| Formula | Space group | System | lab value | Functional | Remark | Result |
|---|---|---|---|---|---|---|
| orthorhombic calcium tin oxide (Ca<sub>2</sub>SnO<sub>4</sub>) | Pbam | Ag dopant on a Ca site (Ag<sub>Ca</sub>), sublattice concentration 1/8 | undoped Ca2SnO4 (Pbam): band gap 5.05 eV | HSE06 hybrid DFT | doubtful | calculated widest DOS gap near the Fermi level E<sub>F</sub> 2.038 eV |
| orthorhombic zinc telluride (ZnTe) | Pmmn | (010) facet, 6.6 Å slab | bulk ZnTe (F-43m): band gap 2.26 eV (298 K) | PBEsol+D3(BJ) | - | calculated direct band gap 1.660 eV |
| (10-11)-oriented rhombohedral Rh-Pt compound RhPt surface | R-3m | 4.7 Å slab | - | HSE06 hybrid DFT | doubtful: it includes the strain energy of another functional's geometry | surface formation energy 2.13 J/m^2 |
| MgAu6In | P-6m2 | neutral N interstitial, 24-atom cell | - | MS0 | - | near-Fermi-level density of states (DOS, window half-width ≈ 0.4 eV) 0.279 states/eV per atom |
| orthorhombic calcium copper platinum oxide (CaCuPtO<sub>4</sub>) | Imma | - | - | LDA+U | - | calculated widest DOS gap near the Fermi level E<sub>F</sub> 0.881 eV; calculated energy of the lowest unoccupied state relative to the highest occupied state 0.881 eV |
| monoclinic Sr-Ga-Bi compound Sr<sub>4</sub>GaBi | C2/c | Ge dopant on a Bi site (Ge<sub>Bi</sub>), sublattice concentration 1/4 | - | r²SCAN+SOC | - | near-Fermi-level density of states (DOS, window half-width ≈ 0.4 eV) 0.651 states/eV per atom |
| Ag3BiTe4 | C2/m | P substituting for Te (next to 4 Ag and 2 Bi), 1 in 12 | - | DFT-LDA | doubtful: it includes the strain energy of another functional's geometry | energy of substitution 0.77 eV |
| tetragonal In-Al compound InAl<sub>5</sub> | P4/mmm | - | - | r²SCAN+rVV10 | - | mean atomic volume 17.5 Å3/atom |
| triclinic Ag<sub>2</sub>AlGaCl<sub>2</sub>Br<sub>6</sub> | P1 | - | - | r2SCAN meta-GGA | - | ΔE<sub>f</sub> -1.10 eV atom⁻¹ |
| orthorhombic Co<sub>4</sub>AsSb<sub>3</sub> | Pmm2 | neutral antisite Co on the Sb sublattice (Co<sub>Sb</sub>) (site 2 of 3), 32-atom cell, chemical potentials of the pure elements | - | r2SCAN meta-GGA | doubtful: it includes the strain energy of another functional's geometry | formation enthalpy 1.73 eV |
| orthorhombic iridium palladium silicide (IrPdSi<sub>2</sub>) | Pmc2<sub>1</sub> | (010) facet, 18.2 Å slab | - | r2SCAN meta-GGA | doubtful | work function Φ 4.31 eV |
| Ti-Ir-Cu compound Ti<sub>4</sub>IrCu | - | (110) film, approximately 8 Å thick, with Li on the outermost Cu sites | - | DFT (PBEsol) | - | near-Fermi-level density of states (DOS, window half-width ≈ 0.2 eV) 1.065 states/eV per atom; spin polarization near the Fermi level 8.27 %; maximum local spin moment 0.565 μB |
| tetragonal Ta-Co compound TaCo<sub>3</sub> | I4/mmm | - | - | r2SCAN meta-GGA | - | near-Fermi-level density of states (DOS, window half-width ≈ 0.4 eV) 0.870 states/eV per atom; spin polarization near the Fermi level -64.92 %; maximum local spin moment 1.254 μB |
| Sc2ZnAl2 | P4/mbm | (100) surface, 6.5 Å film | - | DFT (PBEsol) | - | near-Fermi-level density of states (DOS, window half-width ≈ 0.2 eV) 0.963 states/eV per atom |
| YNbN2O | Pmc21 | - | - | HISS | - | calculated direct band gap 3.899 eV |
| (100)-oriented tetragonal Sc-Fe-Co compound Sc<sub>4</sub>FeCo<sub>3</sub> surface | I4/mmm | 6.5 Å slab | - | r2SCAN meta-GGA | - | surface formation energy 1.64 J/m^2 |
| tetragonal yttrium nickel gold arsenide (Y<sub>2</sub>Ni<sub>4</sub>AuAs<sub>3</sub>) | P-4m2 | neutral antisite Y on the Ni sublattice (Y<sub>Ni</sub>) (site 1 of 3), 30-atom cell, chemical potentials of the pure elements | - | SevenNet-0 (machine-learned potential) | - | formation enthalpy 0.99 eV |
| normal spinel NiAl<sub>2</sub>O<sub>4</sub> | - | Co dopant on a Ni site (Co<sub>Ni</sub>), doped with 25% cobalt | - | r2SCAN meta-GGA | - | unit-cell edge length a 8.082 Å; mean dopant–neighbour distance over the 4 closest atoms 1.959 Å; per-atom volume change ΔV/V<sub>0</sub> 0.577 % |
| monoclinic cadmium tin oxide (CdSnO<sub>2</sub>) | P2<sub>1</sub>/m | (110) facet, 8.3 Å slab | - | HSE12 | - | calculated direct band gap 2.414 eV |
| (100)-oriented tetragonal Ta-Ni-Ga compound TaNiGa surface | I4mm | 11.4 Å slab | - | r²SCAN-L | doubtful: it includes the strain energy of another functional's geometry | surface formation energy 2.36 J/m^2 |
| (100)-oriented tetragonal Ti-Fe compound Ti<sub>4</sub>Fe surface | I4/m | 7.1 Å slab | - | vdW-DF-cx | - | work function Φ 3.59 eV |
| orthorhombic barium platinum arsenide (Ba<sub>3</sub>PtAs<sub>4</sub>) | Immm | neutral Ba vacancy (V<sub>Ba</sub>) (8-fold site), 40-atom cell, chemical potentials of the pure elements | - | HSE06 hybrid DFT | doubtful: it includes the strain energy of another functional's geometry | formation enthalpy 3.75 eV |
| Cr3C2 | Cmcm | - | - | AM05 | - | near-Fermi-level density of states (DOS, window half-width ≈ 0.4 eV) 0.760 states/eV per atom |
| TiTaGe | I4/mmm | - | - | PET-OMat-S (machine-learned potential) | - | mean atomic volume 17.3 Å3/atom |